First-principles data

compound, space group, system, theory, result
Sc2Si9B36C, Cm, "(110) slab, B termination above Sc, from the bulk band edges", r²SCAN, ionization energy 4.9 eV
c-silicon, -, germanium–nitrogen defect pair (Ge_Si–N_i), HSE, donor level (0/+1) above Ev 0.51 eV; donor level (0/+1) below Ec 0.63 eV; acceptor level (-1/0) above Ev 0.93 eV; acceptor level (-1/0) below Ec 0.21 eV
Cu0.5Ag1.5ZnSiS4, Pc, chemically disordered alloy, r²SCAN, V/N 20 Å³ per atom
AgGa2AsSe2, I-4m2, Ni on Ga's site, r2SCAN+rVV10 with HSE06 band edges, acceptor level (-1/0) above Ev 0.37 eV; acceptor level (-1/0) below Ec 0.55 eV